CsAsF4 (C2) by PET-MAD-S 1.6 (machine-learned potential) (remark: without LO-TO splitting) → top zone-centre optical mode 621 cm⁻¹
CoTa7 (Pm-3, cubic) by SevenNet-0 (machine-learned potential) (remark: without LO-TO splitting) → top zone-centre optical mode 193 cm⁻¹